- Ba<sub>2</sub>BiO<sub>6</sub>Sb [Fm-3m, cubic]: DFT-PBE isotropic shear modulus μ (Hill approximation) 58.82 GPa, Hill-averaged Young's modulus 151.5 GPa, elastic tensor component C<sub>11</sub> 230.3 GPa, elastic tensor component C<sub>12</sub> 63.30 GPa, elastic tensor component C<sub>44</sub> 46.38 GPa